Task: estimate the PET-OMat-S (machine-learned potential) result for Pt7Zn (Fm-3m).
Answer: average volume per atom 15.4 A^3/atom

Q: What does LDA give for Ag1 Au1 La1 Pd1 (R3m)?
A: The average volume per atom is 21.0 A^3/atom.